Simulation summary

Calculations on Na$_2$TeI$_6$ (R-3, no. 148) with PET-OMat-S+D3(BJ) (machine-learned potential) yield a shear modulus (Hill average) of 6.52 GPa, a Young's modulus (Hill average) of 16.54 GPa, an elastic constant C11 of 21.68 GPa, an elastic constant C12 of 7.22 GPa, an elastic constant C13 of 7.82 GPa and an elastic constant C33 of 18.60 GPa. Calculations on a (11-20) slab of MgYCuP$_2$ (P3m1, no. 156) (8.0 Å film) with r2SCAN+D3(BJ) yield an ionization potential of 3.92 eV. With DFT (PBEsol), we obtain for substitutional I on the S site (site 2 of 3) in Mg$_2$Cd$_2$S$_3$Se (P3m1, no. 156) (1 in 12) a substitution energy of 1.87 eV. With SOGGA, we obtain for substitutional I on the S site in NaLiH$_2$S$_2$ (C2, no. 5) (1 in 8) (remark: doubtful: the result may have an error that comes from the set-up or the analysis) a largest spin moment on one atom of 0.057 μB. Calculations on NiAl$_2$Ru$_2$ (P4/m, no. 83) with optB88-vdW yield a density of states within about 0.4 eV of the Fermi level of 0.654 states/eV per atom. Calculations on a (110) slab of PdAl (P2$_1$3, no. 198) (13.7 Å film) with DFT (PBEsol) yield a work function of 4.58 eV. Calculations on a neutral Pd vacancy defect (site 2 of 3) in Pd$_3$Al (P4/mbm, no. 127) (32-atom cell) with DFT-LDA yield a density of states within about 0.4 eV of the Fermi level of 0.576 states/eV per atom. With hybrid DFT (HSE06), we obtain for Mg$_2$ZnSSe$_2$ (Cmc2$_1$, no. 36) a volume of 24.0 Å³ per atom. Calculations on a (100) slab of MgInAl (P4/nmm, no. 129) (7.7 Å film) with hybrid DFT (HSE06) (remark: doubtful: it includes the strain energy of another functional's geometry) yield a surface energy of 0.64 J/m². Calculations on a (100) slab of Pt$_3$In (I4/mmm, no. 139) (8.1 Å film) with MS-B86bl yield a work function of 4.96 eV. With DFT (r2SCAN), we obtain for a neutral Ti vacancy defect (16-fold site) in Ti$_6$Al$_7$ (R-3m, no. 166) (52-atom cell) a density of states within about 0.4 eV of the Fermi level of 0.596 states/eV per atom. With DFT-LDA, we obtain for Sb substituting for S in CdHg3STe3 (Amm2) (1 in 4) (remark: doubtful: it includes the strain energy of another functional's geometry) a substitution energy of 0.99 eV. With DFT (r2SCAN), we obtain for a (101) slab of Hf$_8$Sn (I4/mmm, no. 139) (7.8 Å film) a surface energy of 2.08 J/m². Calculations on In2GaAlSe6 (C2/c) with r2SCAN+rVV10 yield a mean electron effective mass of 0.16 electron masses. With DFT-LDA, we obtain for Ba5Ge2Bi (Fmmm) a density of states within about 0.4 eV of the Fermi level of 0.478 states/eV per atom. With DFT (PBEsol), we obtain for the (100) surface of HfCuSi2 (P4/nmm) (7.3 Å film) a density of states within about 0.2 eV of the Fermi level of 0.576 states/eV per atom.